crystal & symmetry & functional & remark & formation energy per atom [eV per atom] \\
\hline
tetragonal Sn$_2$PbSi & I$\bar{4}$2d & DFT-PBEsol & - & 0.2 \\
Mg2Cu3As & R-3m & SevenNet-0 (machine-learned potential) & - & -0.2 \\
orthorhombic YScCu$_2$Si$_2$ & Imm2 & BEEF-vdW & - & -0.6 \\
Pt3Ag & P4/mmm & DFT (LDA) & - & 0.0 \\
MgCd3Zn2Se6 & P1 & DFT-PBEsol & - & -0.7 \\
orthorhombic ZrMoW$_2$N$_2$ & Amm2 & DFT (r2SCAN) & - & -0.4 \\
hexagonal Rb$_2$Zn$_2$AsSb & P$\bar{6}$m2 & hybrid DFT (HSE06) & - & -0.5 \\
orthorhombic CsMgAgS$_2$ & Cmme & DFT (r2SCAN) & - & -1.2 \\
triclinic SrBO$_3$ & P1 & DFT (LDA) & - & -2.8 \\
PdAuSn4 & P4/mmm & DFT (LDA) & - & -0.3 \\
tetragonal Ca$_4$CoCuAg$_2$N$_2$ & I4/mmm & BEEF-vdW & - & -0.4 \\
orthorhombic RhPtZnSn & Pmmm & r2SCAN+D3(BJ)-ATM & - & -0.5 \\
tetragonal BaGaInS$_4$ & P4/nbm & AM05 & doubtful: it includes the strain energy of another functional's geometry & -1.1 \\
MnTlSn & I4mm & DFT-PBEsol & - & 0.3 \\
monoclinic Ti$_3$NbB$_4$ & Cm & RPA@r2SCAN & - & -0.8 \\
orthorhombic Ag$_2$CuAl & Pmmm & LAK & doubtful: it relaxed to a cell whose proportions differ from the given one's by over 8% & 0.1 \\